Calculated properties

r²SCAN+U predicts that ZnCo(PO4)(OH) (P-1) has a B/G of 1.89, a longitudinal speed of sound of 5.21 km/s, a shear wave velocity of 2.90 km/s, a Debye velocity of 3.23 km/s, a T_Debye of 423 K and a minimum phonon thermal conductivity of 1.2 W m⁻¹ K⁻¹.

r2SCAN predicts that CaZrS₃ (Pnma) has a B/G of 2.18, a longitudinal speed of sound of 5.71 km/s, a shear wave velocity of 3.05 km/s, a Debye velocity of 3.40 km/s, a T_Debye of 368 K and a minimum phonon thermal conductivity of 0.87 W m⁻¹ K⁻¹.

r2SCAN gives Eu₃Ni₆Si₂ (Im-3m) (remark: metallic, and in good metals electrons carry most of the heat) a B/G of 1.84, a longitudinal speed of sound of 4.50 km/s, a shear wave velocity of 2.53 km/s, a Debye velocity of 2.81 km/s, a T_Debye of 334 K and a minimum phonon thermal conductivity of 0.85 W m⁻¹ K⁻¹.

r²SCAN+rVV10 gives Ba₂In₂SnBi₄ (C2/m) (remark: metallic, and in good metals electrons carry most of the heat) a B/G of 2.21, a longitudinal speed of sound of 2.51 km/s, a shear wave velocity of 1.34 km/s, a Debye velocity of 1.49 km/s, a T_Debye of 137 K and a minimum phonon thermal conductivity of 0.27 W m⁻¹ K⁻¹.

r2SCAN predicts that Ca2Mg17 (R-3m) (remark: metallic, and in good metals electrons carry most of the heat) has a B/G of 1.45, a longitudinal speed of sound of 6.26 km/s, a shear wave velocity of 3.76 km/s, a Debye velocity of 4.16 km/s, a T_Debye of 423 K and a minimum phonon thermal conductivity of 0.90 W m⁻¹ K⁻¹.

r2SCAN gives Nd₃TaO₇ (C222₁) a B/G of 1.80, a longitudinal speed of sound of 5.70 km/s, a shear wave velocity of 3.22 km/s, a Debye velocity of 3.58 km/s, a T_Debye of 435 K and a minimum phonon thermal conductivity of 1.1 W m⁻¹ K⁻¹.

r2SCAN predicts that LaNi₄Zn (Cmmm) (remark: metallic, and in good metals electrons carry most of the heat) has a B/G of 2.44, a longitudinal speed of sound of 4.97 km/s, a shear wave velocity of 2.56 km/s, a Debye velocity of 2.87 km/s, a T_Debye of 350 K and a minimum phonon thermal conductivity of 0.94 W m⁻¹ K⁻¹.

r2SCAN gives TiRu5Ga4 (P4/mmm) (remark: metallic, and in good metals electrons carry most of the heat) a B/G of 2.12, a longitudinal speed of sound of 6.04 km/s, a shear wave velocity of 3.25 km/s, a Debye velocity of 3.63 km/s, a T_Debye of 452 K and a minimum phonon thermal conductivity of 1.2 W m⁻¹ K⁻¹.

r2SCAN gives Y₄PdAu₃ (Pmm2) (remark: metallic, and in good metals electrons carry most of the heat) a B/G of 3.73, a longitudinal speed of sound of 3.61 km/s, a shear wave velocity of 1.60 km/s, a Debye velocity of 1.81 km/s, a T_Debye of 188 K and a minimum phonon thermal conductivity of 0.46 W m⁻¹ K⁻¹.

r2SCAN predicts that LaRh₅P₂ (Immm) (remark: metallic, and in good metals electrons carry most of the heat) has a B/G of 2.75, a longitudinal speed of sound of 5.47 km/s, a shear wave velocity of 2.71 km/s, a Debye velocity of 3.04 km/s, a T_Debye of 361 K and a minimum phonon thermal conductivity of 0.96 W m⁻¹ K⁻¹.

r2SCAN predicts that Ba2Sr2Ca3 (R-3m) (remark: metallic, and in good metals electrons carry most of the heat) has a B/G of 1.81, a longitudinal speed of sound of 2.86 km/s, a shear wave velocity of 1.61 km/s, a Debye velocity of 1.80 km/s, a T_Debye of 143 K and a minimum phonon thermal conductivity of 0.24 W m⁻¹ K⁻¹.

r2SCAN predicts that Tl-2234 (Tl₂Ba₂Ca₃Cu₄O₁₂) has a B/G of 1.86, a longitudinal speed of sound of 5.28 km/s, a shear wave velocity of 2.95 km/s, a Debye velocity of 3.29 km/s, a T_Debye of 409 K and a minimum phonon thermal conductivity of 1.1 W m⁻¹ K⁻¹.

r2SCAN gives Sr₄SnO₆ (R-3c) a B/G of 1.86, a longitudinal speed of sound of 5.52 km/s, a shear wave velocity of 3.09 km/s, a Debye velocity of 3.44 km/s, a T_Debye of 411 K and a minimum phonon thermal conductivity of 1.0 W m⁻¹ K⁻¹.

r2SCAN predicts that ScRh₄Zn₈ (I4/mmm) (remark: metallic, and in good metals electrons carry most of the heat) has a B/G of 2.24, a longitudinal speed of sound of 4.99 km/s, a shear wave velocity of 2.64 km/s, a Debye velocity of 2.95 km/s, a T_Debye of 356 K and a minimum phonon thermal conductivity of 0.94 W m⁻¹ K⁻¹.

r2SCAN predicts that Hf3Ru3Ge2Si (P-62m) (remark: metallic, and in good metals electrons carry most of the heat) has a B/G of 1.89, a longitudinal speed of sound of 5.46 km/s, a shear wave velocity of 3.04 km/s, a Debye velocity of 3.39 km/s, a T_Debye of 401 K and a minimum phonon thermal conductivity of 1.0 W m⁻¹ K⁻¹.

r²SCAN+rVV10 predicts that MgCd₂Se₃ (Imm2) has a B/G of 3.45, a longitudinal speed of sound of 3.87 km/s, a shear wave velocity of 1.77 km/s, a Debye velocity of 1.99 km/s, a T_Debye of 196 K and a minimum phonon thermal conductivity of 0.45 W m⁻¹ K⁻¹.